First-principles data

HSE06 with r²SCAN's spin-orbit shift run on ZrSSe on PtSeS finished: calculated band gap of the bottom layer = 2.111 eV, calculated band gap of the top layer = 1.376 eV
HSE06 with r²SCAN's spin-orbit shift run on HfNI/HgI2 bilayer finished: calculated band gap of the bottom layer = 2.560 eV, calculated band gap of the top layer = 1.367 eV
HSE06 with r²SCAN's spin-orbit shift run on PtTe2/MoS2 bilayer finished: calculated band gap of the bottom layer = 2.074 eV, calculated band gap of the top layer = 0.646 eV
HSE06 with r²SCAN's spin-orbit shift run on PtSeS/HfSe2 bilayer finished: calculated band gap of the bottom layer = 1.132 eV, calculated band gap of the top layer = 2.111 eV
HSE06 with r²SCAN's spin-orbit shift run on MoTe2/MoSe2 bilayer finished: calculated band gap of the bottom layer = 1.795 eV, calculated band gap of the top layer = 1.367 eV
HSE06 with r²SCAN's spin-orbit shift run on PtSSe/PdS2 bilayer finished: calculated band gap of the bottom layer = 2.214 eV, calculated band gap of the top layer = 2.111 eV
HSE06 with r²SCAN's spin-orbit shift run on GaS/BiI3 bilayer finished: calculated band gap of the bottom layer = 2.164 eV, calculated band gap of the top layer = 3.297 eV
HSE06 with r²SCAN's spin-orbit shift run on WSSe/PtSe2 bilayer finished: calculated band gap of the bottom layer = 1.741 eV, calculated band gap of the top layer = 1.904 eV
HSE06 with r²SCAN's spin-orbit shift run on ZrSSe/WTeS bilayer finished: calculated band gap of the bottom layer = 1.649 eV, calculated band gap of the top layer = 1.376 eV
HSE06 with r²SCAN's spin-orbit shift run on Mo0.75W0.25S2/ZrS2 bilayer finished: calculated band gap of the bottom layer = 1.981 eV, calculated band gap of the top layer = 2.064 eV
HSE06 with r²SCAN's spin-orbit shift run on BiOI/Mo0.5W0.5Se2 bilayer finished: calculated band gap of the bottom layer = 1.759 eV, calculated band gap of the top layer = 2.015 eV
HSE06 with r²SCAN's spin-orbit shift run on WSeS on In2Se3-oct finished: calculated band gap of the bottom layer = 1.504 eV, calculated band gap of the top layer = 1.904 eV